First-principles data

Crystal  System  Method  Remark  Result
an isolated pair of neutral Ca and Sn atoms  lowest electronic state found, spin-unrestricted  scalar-relativistic r2SCAN  -  2M_S at R = 2.2 Å 2
Fd-3m Si_(1−x)Ga_x with x = 1.56% (7.7×10²⁰ substitutional Ga atoms per cm³)  periodically repeated neutral dopants, lattice constants fixed at the undoped r2SCAN values, no SOC  DFT (r2SCAN)  not checked against measurements  folding-corrected band slope dE/dk at the Fermi surface relative to the undoped band's 1; spectral weight of the band crossing E_F after unfolding 89 %; Ga character of the band at the Fermi surface 6.6 %; contribution of the replaced host atom to the band at the Fermi surface before doping 1.6 %
Rh(111) clean surface  reaction H2O → OH* + H* (dissociative adsorption), slab model with a 0.99 nm² lateral cell  RPBE//r2SCAN+rVV10  r2SCAN+rVV10 missed its lab check on barriers; its electronic state is in doubt; r2SCAN+rVV10's magnetism here may be an artefact  activation barrier from the adsorbed state 1.01 eV; E_TS − E(separated reactants) 0.95 eV; reverse barrier 0.80 eV
sublimation Al2(C8H15N2)2(Me)4(s) → Al2(C8H15N2)2(Me)4(g) (C8H15N2 has SMILES CC(C)(C)N=C1CCC[N-]1)  molecular solid, space group: P21/c, formula units per primitive cell: 4  r2SCAN-D4//rev-vdW-DF2  the same calculation in rev-vdW-DF2 missed its lab check on differences between like compounds  static energy of sublimation ΔE_sub, phonons and molecular vibrations excluded 130.5 kJ mol⁻¹; Δ_subH at 298 K (approximated by static Δ_subE − 2RT) 125.5 kJ mol⁻¹; static sublimation energy (D4 dispersion term only) 88.6 kJ mol⁻¹
the gas-phase addition MoOCl4 + H2 → MoH(OH)Cl4  -  r2SCAN-D4//ωB97X-D3(BJ)  not checked against measurements  enthalpy change of the reaction at 298 K 79.6 kJ mol⁻¹
amorphous InGaZnO4  O atom (neighbours Ga at 1.86 Å (which has 4 O), Zn at 1.95 Å (4 O), In at 2.13 Å (6 O); 1.99 Å from the defect) at an O vacancy (charge +2; the missing O was bonded to 2 Ga and 1 Zn; nearest metals Ga at 2.1 Å, Zn at 2.2 Å, Ga at 2.6 Å, Zn at 3.0 Å and In at 3.2 Å)  r2SCAN with half a core hole  such values missed their lab check; a learned potential made the glass  chemical shift of the O K absorption edge onset vs. the same atom with the defect absent 0.38 eV; defect-induced shift of the same atom's O K-edge absorption centroid 0.05 eV
the gas-phase dissociation WOCl4(NCMe) → WOCl4 + MeCN  NCMe: acetonitrile  r2SCAN-D4//ωB97X-D3(BJ)  not checked against measurements  bond strength (BDE, 0 K) 0.68 eV
Cu65P35 with an amorphous structure  melted and then quenched  r2SCAN on PBEsol geometries  a learned potential made the glass  density of states at the Fermi level 0.30 states/(eV atom)
dissociative ionization of gas-phase RuI(CO)3 by electron impact to give Ru(CO)3⁺ + I + 2e⁻  -  B2GP-PLYP-D3(BJ)//ωB97X-D3(BJ)  not checked against measurements  thermochemical threshold at 0 K 10.13 eV
gas-phase dissociation Mo(SiMe3)F5⁺ (rearranged) → Mo(SiMe3)F4 + F⁺  -  ωB97M-V//ωB97X-D3(BJ)  not checked against measurements  dissociation energy at 0 K 14.83 eV
polar orthorhombic Hf0.5Zr0.5O2 (space group Pca2_1) with 12.5% of the cations replaced by Y and 12.5% by Nb  zero external stress, single Hf12Zr12Y4Nb4O64 SQS cell, concerted ferroelectric switching by O migration across the cation layers via Pbcm  r2SCAN+rVV10  -  average displacement of the anions with respect to the cations 0.702 Å; Z* of an anion averaged over its travel -2.02 e
the reaction RuF2* + H* → RuF* + HF* on Al-terminated RuAl(100)  -  r2SCAN+rVV10//rev-vdW-DF2  the same calculation in rev-vdW-DF2 missed its lab check; only an estimate, as no saddle converged; the top lies below the separated reactants or products  barrier height from the separately adsorbed reactants 1.75 eV